Computed values

formula & space group & theory & result \\
\hline
Ba$_3$Cu$_2$Zn & P4/mmm & r2SCAN & mean Bader basin volume V$_{Bader}$ of Ba 29.9 Å3; mean Bader basin volume V$_{Bader}$ of Cu 32.0 Å3; mean Bader basin volume V$_{Bader}$ of Zn 34.9 Å3 \\
YCoF$_7$ & P2$_1$/c & r2SCAN+U & Bader partial charge averaged over Y sites 2.45 e; Bader partial charge averaged over Co sites 2.05 e; Bader partial charge averaged over F sites -0.64 e \\
ordered SrAg$_2$In$_{0.5}$Ga$_{1.5}$ & P$\bar{4}$m2 & r2SCAN & elastic shear modulus 21.7 GPa; E 58.0 GPa; Poisson's ratio (μ) 0.34; crystal density 6.82 g cm⁻³; B 59.1 GPa; universal elastic anisotropy index 0.47 \\
Au$_3$Ge$_2$Bi$_2$ & C2/m & r2SCAN+rVV10 & hyperbolic spectral bandwidth Δ(ħω) 0.00 eV; average interband ε₂ between 800 and 2500 nm 56 \\
KNaTiBr$_6$ & P312 & r2SCAN+rVV10 & atomic volume 32 Å^3/atom \\
FrK$_2$TaTe$_4$ & I$\bar{4}$2m & r2SCAN+rVV10 & Te 5p PDOS per atom integrated over occupied states 4.8; occupied Te 5p band center relative to the valence band maximum -1.42 eV \\
Cu$_2$Sc$_2$Ge$_4$O$_{13}$ & P2$_1$/m & r2SCAN & Pugh's ratio B/G 1.99; v$_l$ 5.70 km/s; speed of sound (transverse waves) 3.13 km/s; Debye velocity 3.49 km/s; Debye temperature θ$_D$ 447 K; κ$_L$,min 1.2 W/m-K \\
BaIn$_2$As & P4mm & r2SCAN+rVV10 & DOS(E$_F$) 0.22 per eV per atom \\
Rb$_2$Li$_3$GaO$_4$ & Ibam & HSE06 & calculated smallest direct band-gap energy E$_g$,dir 5.45 eV; calculated band gap including spin-orbit coupling 5.32 eV \\
Ca$_6$Co$_3$RhO$_{12}$ & P$\bar{1}$ & r2SCAN+U & elastic modulus c$_{44}$ 74.3 GPa; elastic modulus c$_{55}$ 74.6 GPa; elastic modulus c$_{66}$ 69.7 GPa; elastic modulus c$_{14}$ 2.9 GPa; elastic modulus c$_{15}$ 5.8 GPa; elastic modulus c$_{16}$ 10.8 GPa \\
SrMg$_2$NiF$_8$ & Cmmm & r2SCAN+U & abs(C$_Q$) for Mg 6.62 MHz; highest-frequency Mg NQR line 1.80 MHz; main component V$_{zz}$ of the EFG tensor at Ni 2.68 ×10²¹ V/m²; electric field gradient asymmetry η at the nickel nucleus 0.07; abs(C$_Q$) for Ni 10.5 MHz; highest-frequency Ni NQR line 5.24 MHz \\
HfAuZn & P$\bar{6}$m2 & r2SCAN & calculated energy gap 0.0 eV \\
BaSrPbCl$_6$ & P$\bar{3}$1c & r2SCAN+rVV10 & mean Bader basin volume V$_{Bader}$ of Ba 28.4 Å3; mean Bader basin volume V$_{Bader}$ of Sr 18.8 Å3; mean Bader basin volume V$_{Bader}$ of Pb 24.2 Å3; mean Bader basin volume V$_{Bader}$ of Cl 37.8 Å3 \\
ZrRhPtGa & I$\bar{4}$m2 & r2SCAN & Zr-4d N(E$_F$) per eV per Zr atom 0.17; Rh-4d N(E$_F$) per eV per Rh atom 0.14; Pt-5d N(E$_F$) per eV per Pt atom 0.084; Ga-4s N(E$_F$) per eV per Ga atom 0.003; Ga-4p N(E$_F$) per eV per Ga atom 0.12 \\
La$_2$IrCu & P4/mmm & r2SCAN & La-5d N(E$_F$) per eV per La atom 0.75; La-4f N(E$_F$) per eV per La atom 0.10; Ir-5d N(E$_F$) per eV per Ir atom 0.31; Cu-3d N(E$_F$) per eV per Cu atom 0.11 \\
SrCu$_2$Sn$_2$ & I4/mmm & r2SCAN & wavelength at the reflectance minimum 680 nm; reflectance at the local minimum of the reflection spectrum 35 % \\